| formula | case | method | mean distance between bonded chromium and carbon atoms [Å] | closest intermolecular C···H contact [Å] | closest intermolecular O···H contact [Å] | min. intermol. C-C dist. [Å] |
|---|---|---|---|---|---|---|
| solid Cr(C9H12O3)(CO)3 (C9H12O3 has SMILES COc1cc(OC)cc(OC)c1) | molecular crystal, space group R3c, 2 formula units per primitive cell | rev-vdW-DF2 | 2.113 | 2.75 | 2.61 | 3.47 |